We ran r2SCAN+SOC on YPdAuAg in #119 and found that its D(E) averaged from about 0.2 eV below to about 0.2 eV above EF is 0.472 states/eV per atom and its Fermi-surface average of vF is 4.912 10⁵ m/s.
When YRuIrGa2 in #119 is calculated with GGA-PBEsol, the D(E) averaged from about 0.2 eV below to about 0.2 eV above EF is 0.480 states/eV per atom, the shear modulus (VRH average) is 32.10 GPa, the Young's modulus E in the Hill approximation is 89.45 GPa, the c11 is 182.0 GPa, the c12 is 103.5 GPa and the c13 is 126.6 GPa.
We ran GGA-PBEsol on In4BSb5 in #44 and found that its D(E) averaged from about 0.2 eV below to about 0.2 eV above EF is 0.063 states/eV per atom, its shear modulus (VRH average) is 24.10 GPa, its Young's modulus E in the Hill approximation is 61.94 GPa, its ν_VRH is 0.285, its Vickers hardness HV from an empirical formula is 3.639 GPa and its polycrystalline longitudinal sound velocity is 3.699 km/s.
When Cu3S2 in #155 is calculated with HSE, the D(E) averaged from about 0.2 eV below to about 0.2 eV above EF is 0.764 states/eV per atom.
When BaAgSiGe2 in #107 is calculated with r²SCAN, the D(E) averaged from about 0.2 eV below to about 0.2 eV above EF is 0.219 states/eV per atom, the free-carrier plasma energy averaged over all directions is 4.974 eV, the basal-plane Drude plasma energy ħω_p is 5.894 eV, the ρ0λ averaged over transport directions is 20.50 10⁻¹⁶ Ω m² and the bulk resistivity × MFP, basal plane is 15.20 10⁻¹⁶ Ω m².
We ran MS2 on MoNiAs in #189 (remark: doubtful: the average over energy may be far from the value at the Fermi level itself, and can even change the other way) and found that its D(E) averaged from about 0.2 eV below to about 0.2 eV above EF is 0.781 states/eV per atom.
We ran BEEF-vdW on TaNbPt2 in #12 (under biaxial strain of +0.8% in the (001) plane) and found that its D(E) averaged from about 0.2 eV below to about 0.2 eV above EF is 0.888 states/eV per atom, its E_strained − E_unstrained is 2.706 meV atom⁻¹ and its average in-plane stress (tensile positive) is 3.287 GPa.
We ran GGA-PBEsol on BaCaZn2Ag2 in #164 and found that its D(E) averaged from about 0.2 eV below to about 0.2 eV above EF is 0.612 states/eV per atom, its shear modulus (VRH average) is 13.97 GPa, its Young's modulus E in the Hill approximation is 37.75 GPa, its c11 is 72.58 GPa, its c12 is 39.97 GPa and its c13 is 30.59 GPa.
We ran r²SCAN on Rh2Sb in #225 and found that its D(E) averaged from about 0.2 eV below to about 0.2 eV above EF is 0.401 states/eV per atom and its Fermi-surface average of vF is 7.395 10⁵ m/s.
We ran r2SCAN+SOC on Y2LuGaN in #123 and found that its D(E) averaged from about 0.2 eV below to about 0.2 eV above EF is 0.375 states/eV per atom.
We ran MVS on MnCoPtNi in Pmmm and found that its D(E) averaged from about 0.2 eV below to about 0.2 eV above EF is 0.905 states/eV per atom, its Fermi-surface average of vF is 3.365 10⁵ m/s, its DOS spin polarization near EF is -64.06 % and its largest local magnetic moment (spin contribution) is 3.687 μ_B.
When Ag2ZnPbTe4 in #121 is calculated with r2SCAN+SOC, the D(E) averaged from about 0.2 eV below to about 0.2 eV above EF is 0.258 states/eV per atom.
We ran GGA-PBEsol on TaO (tantalum monoxide) in #129 and found that its D(E) averaged from about 0.2 eV below to about 0.2 eV above EF is 0.598 states/eV per atom and its Fermi-surface average of vF is 4.298 10⁵ m/s.
When Ti2SiMoC4 in #156 is calculated with BLYP, the D(E) averaged from about 0.2 eV below to about 0.2 eV above EF is 0.297 states/eV per atom.
We ran r²SCAN on ZrZnCu4 in #216 and found that its D(E) averaged from about 0.2 eV below to about 0.2 eV above EF is 0.242 states/eV per atom.
We ran GGA-PBEsol on quaternary Heusler MnCoNiSn in F-43m (+1% biaxial strain in the (001) plane) and found that its D(E) averaged from about 0.2 eV below to about 0.2 eV above EF is 0.848 states/eV per atom, its Fermi-surface average of vF is 3.293 10⁵ m/s, its DOS spin polarization near EF is -43.64 %, its largest local magnetic moment (spin contribution) is 3.384 μ_B, its E_strained − E_unstrained is -0.315 meV atom⁻¹ and its average in-plane stress (tensile positive) is 0.150 GPa.